Calculated properties

With HSE06-D3(BJ), we obtain for the band of the O-H stretch of weakly hydrogen-bonded OH bonded to Si (the 2nd highest in wavenumber of 3 such; one mode per cell) at the reacting site after the step O-H* + HfI4 → O-HfI3* + HI on α-cristobalite SiO2(101) surface with 4.9 single silanol groups per nm² (1.6 nm² supercell) (remark: such values missed their lab check in r2SCAN+rVV10; the product may have lower forms) a ν̃_harm of 3780 cm^-1.